Simulation summary

RhPt6Cu (P4/mmm); r²SCAN; intraband plasma frequency 5.83 eV; √⟨v_F²⟩ 4.34 ×10⁵ m/s; product of resistivity and mean free path 7.21 ×10⁻¹⁶ Ω m²; lowest plasma frequency ω_p 5.08 eV; maximum Drude plasma frequency 6.17 eV; ρλ along the most favorable axis 6.57 ×10⁻¹⁶ Ω m²